Simulation summary

## Ga-doped wurtzite Al₀.₇₅Sc₀.₂₅N with Ga on 16.7% of cation sites, (0001) growth plane, -1% biaxial strain, one quasi-random Al₂₈Sc₁₂Ga₈N₄₈ simulation cell, free of domain walls
r2SCAN results
remark: not checked against measurements
elastic constant C11: 335 GPa
elastic constant C12: 153 GPa
elastic constant C13: 127 GPa
elastic constant C33: 286 GPa
elastic constant C44: 94 GPa